Computed values

At the r2SCAN+rVV10 level, Rb2TeCl6 (110) on InP (110) shows an ideal work of separation of 0.581 J m-2, a smallest cross-interface atomic separation of 2.46 Å and an interface dipole Δ of -0.523 eV.